DFT results

bare, unpassivated NiSi(010) (space group No. 62, Pnma setting, b shortest), surface Ni atom (bonded to 4 Si, and to C of the adsorbate; 0.1 Å below the adsorbate-free surface's top heavy atom) beside intact adsorbed CF, surface coverage 0.89 nm⁻²; r2SCAN ΔSCF on r2SCAN+rVV10 geometries (remark: its lab check passed, but had no case like this; the thin slab distorts; the surface is metastable, as it has a lower form; its calibration, in a metal, may not carry over; a bond of the surface opens); Ni 2p3/2 BE (vs. E<sub>F</sub>, one-point calibration to experiment): 853.06 eV
individual Al atom on an uncovered GaAs(110) substrate, unreacted with the surface; DFT (PBEsol) (remark: the same calculation in r2SCAN+rVV10 missed its lab check); single-atom adsorption strength relative to the gas-phase atom (higher = more strongly bound): 2.52 eV
gaseous GaMe(OiPr), name: isopropoxo(methyl)gallium; ωB97M-V without VV10//ωB97X-D3(BJ); dipole moment: 0.82 D
Hf5Ir3 (P63/mcm), r2SCAN structure; LAK + Boltzmann transport with a constant mean free path (remark: the same calculation in r2SCAN missed its lab check; so anisotropic that a polycrystal's value can lie far from the mean); ordinary Hall effect (OHE) coefficient in a weak a-axis magnetic field at 295 K (negative for electrons): -5.09 ×10⁻¹⁰ m³/C; R<sub>H</sub> (ordinary, B → 0, B ∥ c, T = 295 K, negative if electron-like): -13.9 ×10⁻¹⁰ m³/C; ordinary R<sub>H</sub> at 295 K (low-field limit, directional average, negative if electron-like): -8.03 ×10⁻¹⁰ m³/C
elementary step Al(CH<sub>3</sub>)<sub>2</sub>F* → Al(CH<sub>3</sub>)<sub>2</sub>* + F* at the Al/Ni-terminated (110) surface of NiAl; harmonic transition-state theory on r2SCAN+rVV10//rev-vdW-DF2 (remark: the same calculation in rev-vdW-DF2 missed its lab check on barriers); base-10 logarithm of the forward reaction rate constant in s⁻¹ at 200 °C: 7.3; base-10 logarithm of the forward reaction rate constant in s⁻¹ at 300 °C: 8.4; base-10 logarithm of the forward reaction rate constant in s⁻¹ at 400 °C: 9.2; base-10 logarithm of the per-site reverse rate constant in s⁻¹ at 300 °C and unit coverages: 12.5; log10 of the reaction probability per incident gas molecule at 300 °C: 0.0
gaseous WOCl3, 10 Pa in N<sub>2</sub> carrier gas at 100 Pa; unimolecular rate theory on ωB97M(2)//PBE0-D3(BJ) (remark: the same calculation in ωB97M-V missed its lab check on main-group rates; a ground state's spin is unsure); log10 of the upper limit to the total single-step unimolecular decomposition rate in s⁻¹ at 100 °C: -34.6; log10 of the upper limit to the total single-step unimolecular decomposition rate in s⁻¹ at 200 °C: -24.0; log10 of the upper limit to the total single-step unimolecular decomposition rate in s⁻¹ at 300 °C: -17.2; log10 of the upper limit to the total single-step unimolecular decomposition rate in s⁻¹ at 400 °C: -12.6
O interstitial in an amorphous In-Zn mixed oxide (In:Zn = 1:2 by moles of metal), where at net charge 0 the defect is a peroxide dumbbell, its two O ends bound to Zn at 2.04/2.05/2.11 Å and 2.01/2.02 Å respectively; HISS (remark: a learned potential made the glass; not checked against measurements, and a related check on crystals missed; a single hole may be bound too weakly; one site in one model); (0/1−) level's depth below the conduction band minimum: 0.09 eV; (1−/2−) level's depth below the conduction band minimum: 1.02 eV; (0/1−) level relative to the valence band maximum: 2.80 eV; (1−/2−) level relative to the valence band maximum: 1.87 eV
wurtzite cadmium(II) selenide, Mo<sub>i</sub>; r2SCAN+rVV10 with HSE06 band edges (remark: a lower state may be missing; spin-orbit coupling matters here, and is left out; less sure for a partly filled d or f shell); (2+/1+) level relative to the valence band maximum: 1.39 eV; (2+/1+) level's depth below the conduction band minimum: 0.19 eV
4-layer WS<sub>2</sub> slab with the stacking sequence AbA BcB CbC AcA, stacking sequence read from the bottom up, capital letters denote anions; HSE06 on r2SCAN+rVV10 geometries (remark: not checked against measurements); computed bandgap energy: 1.72 eV
gas-phase ion-pair production with cation rearrangement (e⁻ + PH(CF<sub>3</sub>) → P(CF<sub>3</sub>)⁺ + H⁻ + e⁻); B2GP-PLYP-D3(BJ)//ωB97X-D3(BJ) (remark: not checked against measurements); 0 K thermochemical threshold energy: 10.87 eV
antipolar Pbca phase of Hf<sub>0.5</sub>Zr<sub>0.5</sub>O<sub>2</sub> with 6.25% Ge substitution on the cation sublattice, epitaxially strained to the (111) plane of the polar phase at -3% biaxial strain, in its own lowest-energy orientation, single Hf<sub>15</sub>Zr<sub>15</sub>Ge<sub>2</sub>O<sub>64</sub> SQS; DFT (PBEsol) (remark: not checked against measurements); pseudocubic lattice parameter, shortest axis: 4.951 Å; b<sub>pc</sub> (a<sub>pc</sub> ≤ b<sub>pc</sub> ≤ c<sub>pc</sub>): 4.997 Å; longest pseudocubic axis: 5.174 Å
outward migration of atomic hydrogen at the silicon-terminated (111) surface of CoSi<sub>2</sub>, H coverage 10.1 atoms/nm² (5 per cell), most weakly bound atom moving from its most stable subsurface site (depth ≤ 2.58 Å) to its most stable surface site, the rest staying adsorbed; rev-vdW-DF2 (remark: not checked against measurements; the thin clean slab is slightly more stable with its upper planes slid; rough, as the saddle is mainly a motion of other atoms; the saddle leads to a state with another adatom moved); ZPE-corrected barrier minus uncorrected barrier: -0.04 eV; attempt frequency at 300 °C: 8.9e+12 s⁻¹
non-crystalline In–Ga–Zn oxide with [In]:[Ga]:[Zn] = 2:1:3, O atom (bonded to 1 In, 1 Ga and 1 Zn at 1.87 to 2.22 Å), quenched structure 2, no defects; r2SCAN with semicore states (remark: such values missed their lab check; a learned potential made the glass); ¹⁷O quadrupole coupling constant (C_Q): 4.26 MHz
Ge (Fd-3m), in shear on (110) along [1-10], other stresses relaxed; RPBE; τ<sub>true</sub> at shear strain γ = 1.4%: 0.46 GPa; τ<sub>true</sub> at shear strain γ = 3.5%: 1.14 GPa; τ<sub>true</sub> at shear strain γ = 7%: 2.24 GPa; τ<sub>true</sub> at shear strain γ = 10.5%: 3.26 GPa; τ<sub>true</sub> at shear strain γ = 14%: 4.15 GPa; τ<sub>true</sub> at shear strain γ = 17.5%: 4.83 GPa
F-for-O substitution in amorphous Ga-Zn oxide with 1 Ga to every 2 Zn, at an O site with original bond lengths of 1.86 and 1.87 Å (Ga–O) and 2.00 Å (Zn–O), E<sub>F</sub> at the CBM, relative to ½F<sub>2</sub> and ½O<sub>2</sub>; hybrid DFT (HSE06) (remark: a learned potential made the glass; not checked against measurements; one site in one model); ΔE<sub>f</sub> (charge +1): -0.17 eV
GaF<sub>3</sub>(s) (R-3c), etch reaction GaF3(s) + 3 HCOOH(g) → Ga(HCOO)3(g) + 3 HF(g); rev-vdW-DF2//r2SCAN+rVV10 (remark: only r2SCAN+rVV10 has a lab check's verdict); energy of the overall reaction per atom removed: 1.69 eV
Si(100)-(2×1), with one OH and one H on each dimer, and every OH on the same side of the row, surface O atom (bonded to H and Si, and to Hf of the adsorbate; level with the adsorbate-free surface's top heavy atom) beside the adsorbed product of the step O-H* + HfCl4 → O-HfCl3* + HCl, coverage 0.85 per nm²; r2SCAN+rVV10 (remark: the product may have lower forms); bond distance R(O–H): 0.97 Å; bond distance R(O–Si): 1.72 Å; bond length between surface O and adsorbate Hf: 2.44 Å
aqueous-phase Si–N bond breaking by HCl in silicon nitride modeled by the SiF<sub>3</sub>-NHSiH<sub>3</sub> cluster, associative reaction path, 1 M etchant as a preformed complex, 3 added explicit waters; DLPNO-CCSD(T)/CBS//B3LYP-D4 plus ωB97M-V/SMD solvation (remark: this method missed its lab check; ωB97M-V's Si-N barriers are far below those from measured etch rates); Gibbs free energy of activation ΔG‡ at 25 °C for the greatest climb from the reactants or any previously reached minimum (whether or not on the path): 61.6 kJ/mol; log10(k<sub>Eyring</sub>/s⁻¹) per bond at 25 °C with 1 mol/L pre-associated etchant: 2.0
OH-terminated amorphous Al<sub>2</sub>O<sub>3</sub> (7.2 OH nm⁻²), reaction [C2H3O2]* + Ru(tmm)(CO)3 → [C2H3O2]Ru(tmm)(CO)2* + CO (Ru(tmm)(CO)3 = tricarbonyl(trimethylenemethane)ruthenium) at a full inhibitor layer of acetic acid (bound by AcOH + OH* → C2H3O2* + H2O; 5.4 per nm²), cell footprint 1.11 nm²; HSE06-D3(BJ)//r2SCAN+rVV10 (remark: not checked against measurements; one patch of a glass that a learned potential made; the reference layer relaxed to a lower form; the slab has a lower form); reaction energy from the separated reactants to the adsorbed products: 0.63 eV; ΔE<sub>rxn</sub> (separated reactants → separated products): 0.79 eV
cleavage of the Si–O bond by HF in water for the Si(OSiH<sub>3</sub>)(OH)<sub>2</sub>-OSiH<sub>3</sub> cluster model of SiO<sub>2</sub>, extra explicit waters: 4, etchant: 1 M, mechanism: associative; PBE0-D3(BJ)/SMD//B3LYP-D4 (remark: this method missed its lab check); Gibbs energy change ΔG for forming the prereaction complex from the separated reactants at 25 °C: 14.5 kJ/mol; free energy of the Si–F bond-forming transition state TS1 relative to the isolated reactants at 25 °C: 61.1 kJ/mol; Gibbs free energy of the first intermediate (adduct) relative to the separated reactants at 25 °C: 42.4 kJ/mol; Gibbs free energy of the second intermediate (adduct) relative to the separated reactants at 25 °C: 49.8 kJ/mol; G(INT3, adduct) − G(separated reactants) at 25 °C: 47.7 kJ/mol; product-complex free energy at 25 °C, referenced to the free reactants: 14.4 kJ/mol
a-In-Zn-O (cation ratio In:Zn = 1:1), O atom (bonded to 2 In and 1 Zn at 1.93 to 2.13 Å), quenched structure 3, no defects; LAK on r2SCAN geometries (remark: such values missed their lab check; a learned potential made the glass); ¹⁷O quadrupole coupling constant (C_Q): 4.92 MHz
wurtzite Al<sub>0.75</sub>Sc<sub>0.25</sub>N co-doped with Zn (2.08% of cation sites) and Zr (2.08% of cation sites), zero external stress, random alloy modelled by one Al<sub>34</sub>Sc<sub>12</sub>ZrZnN<sub>48</sub> SQS; DFT (PBEsol) (remark: the same calculation in r2SCAN+rVV10 missed its lab check); electromechanical coupling coefficient k_t²: 17.6 %
N-doped 3C-SiC (F-43m) with 6.25% of the Si sites substituted (3.0×10²¹ cm⁻³), without spin-orbit coupling, r2SCAN cell size and shape kept as before doping, periodically spaced neutral dopants, local point group 3m; HSE06 on r2SCAN geometries (remark: not checked against measurements; the valence band edge is ill-defined); energy of the lowest majority-spin VBM-derived level relative to the undoped VBM: -0.055 eV; spectral wt. (lowest VB-edge sublevel, maj. spin): 61 %; shift due to doping of the second-lowest majority-spin level arising from the splitting of the valence band maximum (VBM): 0.385 eV; spectral weight of the next-to-lowest majority-spin level formed by the splitting of the top of the valence band: 22 %
H<sub>2</sub>O<sub>2</sub>-induced Ge–Ge bond oxidation in a GeF<sub>3</sub>-GeH<sub>3</sub> cluster modeling elemental Ge under aqueous conditions, stepwise oxidation mechanism, 3 additional explicit waters, etchant concentration 1 mol/L; LC-ωPBE-D3(BJ)/SMD//B3LYP-D4 (remark: this method missed its lab check; B3LYP-D4 and ωB97M-V disagree, so the saddle may be misplaced; ωB97M-V's barriers for Ge and SiGe are far above those from measured etch rates); Gibbs free energy barrier at 25 °C (largest rise from the reactants or any preceding minimum): 120.6 kJ/mol; base-10 logarithm of the per-bond Eyring rate in s⁻¹ at 25 °C and an etchant concentration of 1 mol L⁻¹: -8.3
amorphous HfO<sub>2</sub> with a surface OH density of 6.7 nm⁻², surface O atom (bonded to 3 Hf; 3.9 Å below the adsorbate-free surface's top heavy atom) beside intact adsorbed Zr(NMe2)4, surface coverage 0.84 nm⁻²; HSE06 ΔSCF on r2SCAN+rVV10 geometries (remark: its lab check passed, but had no case like this; one small patch, and a learned potential made the glass; at best metastable, as a reacted form is lower; a bond of the surface opens); binding energy E<sub>b</sub> of the oxygen 1s level with respect to the vacuum level of the surface without adsorbates (calibrated to one measured line): 534.27 eV; O 1s BE shift from the substrate signal: -0.08 eV
α-PbO2-type TiO2 with 1 Sr for Ti and 2 F for O in 16 formula units, lowest arrangement found, stress-free, space group C2; r2SCAN+rVV10 (remark: not checked against measurements; the α-PbO2-type cell is partly reconstructed; the α-PbO2-type cell's phonons weren't tested); smallest of the lattice parameters a, b and c: 4.583 Å; intermediate lattice parameter: 4.969 Å; longest lattice parameter: 5.539 Å; volume per formula unit: 31.53 Å³; maximum displacement d<sub>max</sub> from ideal sites: 0.45 Å
wurtzite AlN (P63mc), interstitial Mn; r2SCAN with HSE06 band edges (remark: a lower state may be missing; less sure for a partly filled d or f shell; the host's gap may be too narrow); (2+/1+) level relative to the valence band maximum: 2.61 eV; (2+/1+) level's depth below the conduction band minimum: 2.99 eV; (1+/0) level relative to the valence band maximum: 4.68 eV; (1+/0) level's depth below the conduction band minimum: 0.92 eV; (0/1−) level relative to the valence band maximum: 5.07 eV; (0/1−) level's depth below the conduction band minimum: 0.53 eV
low-density a-InGaZnO<sub>4</sub> model with ρ = 5.24 g·cm⁻³, Ga atom (bonded to 4 O; 3.85 Å from the defect) at an O vacancy holding two H (charge +2; as one H on metal and a hydroxyl; the missing O was bonded to 2 Ga and 1 Zn; nearest metals Ga at 1.7 Å, Ga at 1.9 Å, In at 4.0 Å, Ga at 4.0 Å and Zn at 4.2 Å); DFT (r2SCAN) (remark: not checked against measurements; a learned potential made the glass; without the cell's charged background, about 0.2 eV higher per unit of positive charge; with the core hole its sign may differ); Ga 1s binding energy shift without final-state effects, relative to the Ga average in the defect-free film: 0.09 eV; initial-state gallium 1s core-electron binding energy minus that of the same atom without the defect: 0.04 eV
aqueous conversion of [Sc(H3SiO4)(H2O)5]²⁺ (octahedral, singlet, ligand bound by 1 O, protonated at O ×3) to [Sc(H3SiO4)(H2O)6]²⁺ (pentagonal bipyramidal, singlet, ligand bound by 1 O, protonated at O ×3), balanced by liquid water; ligand, in any protonation state: silicate; ωB97M-V/SMD//B3LYP-D4 with 12 explicit outer waters and a learned potential's vibrations (remark: not checked against measurements; unsure by about 10 kJ/mol); standard-state Gibbs free energy change (25 °C): 4.0 kJ/mol
the reaction Ir(CH3C(O)CC(CH3)O)(CO)2* → Ir(CO)2* + CH3C(O)CC(CH3)O* on Ir(111); r2SCAN+rVV10//rev-vdW-DF2 (remark: this method puts whole depositions too far uphill); surface reaction energy ΔE, each adsorbate in its own cell: 0.18 eV
gas-phase metathesis of SiH<sub>3</sub>N(CH<sub>3</sub>)<sub>2</sub> with Al(C<sub>2</sub>H<sub>5</sub>)<sub>3</sub> yielding SiH<sub>2</sub>(CH<sub>2</sub>CH<sub>3</sub>)(N(CH<sub>3</sub>)<sub>2</sub>) and AlH(C<sub>2</sub>H<sub>5</sub>)<sub>2</sub>; transition-state theory with Eckart tunneling on ωB97M-V//ωB97X-D3(BJ) (remark: not checked against measurements); log10 k at 100 °C (high-pressure limit, k in cm³ molecule⁻¹ s⁻¹): -23.7; log10 k at 200 °C (high-pressure limit, k in cm³ molecule⁻¹ s⁻¹): -22.2; log10 k at 300 °C (high-pressure limit, k in cm³ molecule⁻¹ s⁻¹): -21.2; log10 k at 400 °C (high-pressure limit, k in cm³ molecule⁻¹ s⁻¹): -20.5
dehydrated amorphous SiO<sub>2</sub> with strained, exposed Si sites and 1.4 free OH/nm², surface O atom (bonded to Si, and to Ga of the adsorbate; 0.9 Å below the adsorbate-free surface's top heavy atom) beside reacted GaMe3 (split into C2H6Ga (on O) and CH3 (on Si)), surface coverage 0.69 nm⁻²; HSE06 ΔSCF on r2SCAN+rVV10 geometries (remark: its lab check passed, but had no case like this; one small patch, and a learned potential made the glass; the surface is metastable, as it has a lower form; other products may be lower); binding energy E<sub>b</sub> of the oxygen 1s level with respect to the vacuum level of the surface without adsorbates (calibrated to one measured line): 536.59 eV; O 1s BE shift from the substrate signal: -1.57 eV